DFT results

Compound, Symmetry, Theory, Result
Y2CuPdO6, P21/c, r2SCAN+U, net magnetization 0.10 T
BaAg2AlTe4, I-42m, r2SCAN+rVV10, imaginary dielectric function ε2 (interband only) at 3 eV 6.1; imaginary dielectric function ε2 (interband only) at 5 eV 9.6